Within PBEsol, Ti on the Al site in TiAl₂ (No. 65) (the 2d Al site, with the a axis shorter than b) (remark: it's magnetic in only some functionals) is found to have a m_loc(Ti defect), sign relative to the total moment of the cell of 0.00 μ_B.